Calculated properties

Q: What does PBEsol give for Y3In3Si [Imm2, no. 44]?
A: The density is 6.089 g/cm³, the mean distance to the nearest neighbour is 2.834 Å, the lattice constant a is 4.152 Å, the lattice constant b is 4.374 Å, the lattice constant c is 19.20 Å and the mean distance from the Y site to its first shell of neighbours is 3.225 Å.

Q: What does r2SCAN give for Ga6AsBi5 [C222, no. 21]?
A: The density is 7.028 g/cm³, the mean distance to the nearest neighbour is 2.643 Å, the lattice constant a is 6.235 Å, the lattice constant b is 18.68 Å, the lattice constant c is 6.241 Å and the mean distance from the Bi site to its 4 nearest neighbours is 2.739 Å.

Task: estimate the r2SCAN-L result for MoPt3Cu2 [P4/mmm, no. 123] ((001) in-plane biaxial strain of +1%, no out-of-plane cell relaxation).
Answer: density of states within about 0.2 eV of the Fermi level 0.641 states/eV per atom, energy relative to the unstrained cell 4.176 meV/atom and mean in-plane stress, positive in tension 4.515 GPa

Q: What does vdW-DF3-opt2 give for ordered Mg0.5Zn0.5S [P-4m2, no. 115] ((001) in-plane biaxial strain of +1.5%, no out-of-plane cell relaxation) (remark: without LO-TO splitting)?
A: The highest zone-center phonon is 335 cm-1.